Computed values

Formula, Case, Method, Remark, "Al 2p3/2 core-level binding energy (CLBE, from the surface's pre-adsorption vacuum level, aligned to one measured peak) [eV]"
OH-terminated amorphous Al2O3 (7.2 OH nm⁻²), "surface Al atom (bonded to 5 O, and to F of the adsorbate; 1.8 Å below the adsorbate-free surface's top heavy atom) beside intact adsorbed SF4, surface coverage 0.90 nm⁻²", HSE06 ΔSCF on r2SCAN+rVV10 geometries, "its lab check passed, but had no case like this; one small patch, and a learned potential made the glass; the surface is metastable, as it has a lower form; partly dissociated, with a bond stretched by over 18%; its calibration, in a metal, may not carry over; at best metastable, as a reacted form is lower", 80.02